DFT-PBEsol run on Co3Ga2Nb2 (R3m) finished: bulk modulus = 200 GPa
r²SCAN+rVV10 run on strontium arsenate (R-3m) finished: bulk modulus = 97 GPa